DFT results

Task: estimate the DFT (PBE) result for ordered Sc0.5In0.5N [P3m1].
Answer: low-frequency dielectric constant 13

Task: estimate the DFT (PBEsol) result for ZnSiN2 [P3m1] (remark: doubtful).
Answer: low-frequency dielectric constant 11